First-principles data

compound & space group & method & result \\
\hline
Gd$_2$YTe$_4$ & P2/m & r2SCAN+rVV10 & absolute local spin moment on Gd including SOC 7.06 μB \\
NaGe$_3$P$_3$ & Pmc2$_1$ & r2SCAN & E(VB) − E(VB−1) 0.00 eV \\
Tl$_2$TbHoS$_4$ & P2/m & r2SCAN+rVV10 shifted to the HSE06 gap & long-wavelength limit of the optical refractive index n$_∞$ 2.58; high-frequency relative permittivity 6.68; real part of the complex refractive index at 589 nm 2.76; long-wavelength Δn 0.078; birefringence at 589 nm 0.097; E$_{onset}$ (direct absorption, α = 1/μm) 3.25 eV \\
SrLaCuSeS$_2$ & Cmcm & r2SCAN+rVV10 shifted to the HSE06 gap & calculated absorption onset energy minus bandgap 0.50 eV; E$_{onset}$ (direct absorption, α = 10/μm) 3.75 eV; α$_{direct}$ at λ = 589 nm 0.00 per μm; ideal solar cell efficiency for a 0.5 μm thick absorber with direct absorption only 6.8 % \\
CsMnP$_4$O$_{12}$ & P2$_1$ & r2SCAN+U & absolute value of the nuclear quadrupole coupling constant of manganese 40.7 MHz; maximum manganese nuclear quadrupole resonance (NQR) frequency 11.9 MHz \\
K$_2$NpBr$_6$ & P$\bar{3}$1m & r2SCAN+rVV10 & Np–Br nearest-neighbor distance 2.77 angstrom; K–Br nearest-neighbor distance 3.25 angstrom \\
C26H31NO4 & P1 & r2SCAN+rVV10 & calculated energy gap 3.62 eV \\
NpNi2 & Fd-3m & r2SCAN & d$_{NN}$(Ni–Ni) 2.51 angstrom; Np–Ni nearest-neighbor distance 2.94 angstrom \\